Within DFT (r2SCAN), scandium dihydrogen phosphate in R3c is found to have a wavenumber ν̃ of the most intense IR line of 3380 1/cm, an intensity of the strongest IR band of 3474 km/mol, a total intensity of the IR-active modes of 21428 km/mol and a largest ωLO among the polar modes of 3508 1/cm.
Within r²SCAN and HSE06, Rb2NbF6 in P-3m1 is found to have a wavenumber ν̃ of the most intense IR line of 520 1/cm, an intensity of the strongest IR band of 1184 km/mol, a total intensity of the IR-active modes of 2128 km/mol and a largest ωLO among the polar modes of 607 1/cm.
Ag2NiF4 in Pbam was studied in r²SCAN+U and HSE06, where its wavenumber ν̃ of the most intense IR line equals 372 1/cm, its intensity of the strongest IR band equals 304 km/mol, its total intensity of the IR-active modes equals 1259 km/mol and its largest ωLO among the polar modes equals 464 1/cm.
Ti2Ni2InBi in I-42d was studied in DFT (r2SCAN), where its wavenumber ν̃ of the most intense IR line equals 234 1/cm, its intensity of the strongest IR band equals 1026 km/mol, its total intensity of the IR-active modes equals 2642 km/mol and its largest ωLO among the polar modes equals 274 1/cm.
Ca2Mn2Si4O11(OH)4·2H2O in C2 was studied in r²SCAN+U and HSE06, where its wavenumber ν̃ of the most intense IR line equals 3021 1/cm, its intensity of the strongest IR band equals 7053 km/mol, its total intensity of the IR-active modes equals 31220 km/mol and its largest ωLO among the polar modes equals 3757 1/cm.
Within PBEsol+U, CoAs2O6 in P-31m is found to have a wavenumber ν̃ of the most intense IR line of 536 1/cm, an intensity of the strongest IR band of 2900 km/mol, a total intensity of the IR-active modes of 6082 km/mol and a largest ωLO among the polar modes of 743 1/cm.
SrBiCuS3 in Cmcm was studied in DFT (r2SCAN), where its wavenumber ν̃ of the most intense IR line equals 135 1/cm, its intensity of the strongest IR band equals 877 km/mol, its total intensity of the IR-active modes equals 3162 km/mol and its largest ωLO among the polar modes equals 278 1/cm.
Within DFT (r2SCAN), CdBeS2 in Pmc21 is found to have a wavenumber ν̃ of the most intense IR line of 398 1/cm, an intensity of the strongest IR band of 570 km/mol, a total intensity of the IR-active modes of 1906 km/mol and a largest ωLO among the polar modes of 610 1/cm.
Within r²SCAN and HSE06, Mn2AlCr3Se8 in R-3m is found to have a wavenumber ν̃ of the most intense IR line of 257 1/cm, an intensity of the strongest IR band of 1222 km/mol, a total intensity of the IR-active modes of 3075 km/mol and a largest ωLO among the polar modes of 336 1/cm.
Within r²SCAN+U and HSE06, ZnCoFe4O8 in F-43m is found to have a wavenumber ν̃ of the most intense IR line of 319 1/cm, an intensity of the strongest IR band of 6955 km/mol, a total intensity of the IR-active modes of 11127 km/mol and a largest ωLO among the polar modes of 643 1/cm.
MnV4Se8 in F-43m was studied in r²SCAN and HSE06, where its wavenumber ν̃ of the most intense IR line equals 215 1/cm, its intensity of the strongest IR band equals 635 km/mol, its total intensity of the IR-active modes equals 1054 km/mol and its largest ωLO among the polar modes equals 320 1/cm.
Within DFT (r2SCAN), Zn2SnS4 in I-42m is found to have a wavenumber ν̃ of the most intense IR line of 278 1/cm, an intensity of the strongest IR band of 941 km/mol, a total intensity of the IR-active modes of 1895 km/mol and a largest ωLO among the polar modes of 375 1/cm.
RbHfF5 in Cmce was studied in DFT (r2SCAN), where its wavenumber ν̃ of the most intense IR line equals 461 1/cm, its intensity of the strongest IR band equals 382 km/mol, its total intensity of the IR-active modes equals 1798 km/mol and its largest ωLO among the polar modes equals 590 1/cm.
Within r²SCAN+rVV10 and r²SCAN, SbOF3 in P-1 is found to have a wavenumber ν̃ of the most intense IR line of 829 1/cm, an intensity of the strongest IR band of 225 km/mol, a total intensity of the IR-active modes of 1446 km/mol and a largest ωLO among the polar modes of 881 1/cm.
Within DFT (r2SCAN), BaCuScS3 in Cmcm is found to have a wavenumber ν̃ of the most intense IR line of 188 1/cm, an intensity of the strongest IR band of 1044 km/mol, a total intensity of the IR-active modes of 2947 km/mol and a largest ωLO among the polar modes of 348 1/cm.
α-Bi2O2(SeO3) was studied in r²SCAN+rVV10 and r²SCAN, where its wavenumber ν̃ of the most intense IR line equals 649 1/cm, its intensity of the strongest IR band equals 1138 km/mol, its total intensity of the IR-active modes equals 7158 km/mol and its largest ωLO among the polar modes equals 820 1/cm.
Within DFT (r2SCAN), Zn2Ti3O8 in C2/m is found to have a wavenumber ν̃ of the most intense IR line of 204 1/cm, an intensity of the strongest IR band of 4791 km/mol, a total intensity of the IR-active modes of 17163 km/mol and a largest ωLO among the polar modes of 751 1/cm.
Ag2ScInS4 in I-4 was studied in DFT (r2SCAN), where its wavenumber ν̃ of the most intense IR line equals 345 1/cm, its intensity of the strongest IR band equals 923 km/mol, its total intensity of the IR-active modes equals 2539 km/mol and its largest ωLO among the polar modes equals 392 1/cm.
Within DFT (r2SCAN), InAl7N8 in Cm is found to have a wavenumber ν̃ of the most intense IR line of 651 1/cm, an intensity of the strongest IR band of 3559 km/mol, a total intensity of the IR-active modes of 16669 km/mol and a largest ωLO among the polar modes of 882 1/cm.
Na2NiH6 in Fm-3m was studied in DFT (r2SCAN), where its wavenumber ν̃ of the most intense IR line equals 1789 1/cm, its intensity of the strongest IR band equals 4018 km/mol, its total intensity of the IR-active modes equals 4657 km/mol and its largest ωLO among the polar modes equals 1858 1/cm.
Within r²SCAN and HSE06, AgMgRuF6 in P-31c is found to have a wavenumber ν̃ of the most intense IR line of 437 1/cm, an intensity of the strongest IR band of 941 km/mol, a total intensity of the IR-active modes of 2115 km/mol and a largest ωLO among the polar modes of 574 1/cm.
CaGa2Sb2O7 in R32 was studied in DFT (r2SCAN), where its wavenumber ν̃ of the most intense IR line equals 612 1/cm, its intensity of the strongest IR band equals 1957 km/mol, its total intensity of the IR-active modes equals 7162 km/mol and its largest ωLO among the polar modes equals 895 1/cm.
Within DFT (r2SCAN), Al2GeO4 in Ama2 is found to have a wavenumber ν̃ of the most intense IR line of 606 1/cm, an intensity of the strongest IR band of 764 km/mol, a total intensity of the IR-active modes of 5046 km/mol and a largest ωLO among the polar modes of 1088 1/cm.
Na2AgSb in Cmcm was studied in r²SCAN+rVV10 and r²SCAN, where its wavenumber ν̃ of the most intense IR line equals 165 1/cm, its intensity of the strongest IR band equals 127 km/mol, its total intensity of the IR-active modes equals 548 km/mol and its largest ωLO among the polar modes equals 218 1/cm.